Simulation summary

formula & space group & method & result & experiment \\
\hline
rock-salt lead(II) telluride & Fm-3m & r2SCAN+rVV10 & density 8.10 g/cm³; energy above competing phases -284 meV/atom; cohesive energy 3.27 eV/atom & density = 8219 kg/m³ (cubic, 300 K), cohesive energy = 465 kJ/mol (heats of formation) \\
delafossite AgRhO2 & R-3m & r2SCAN & density 7.88 g/cm³; energy above competing phases -1 meV/atom & - \\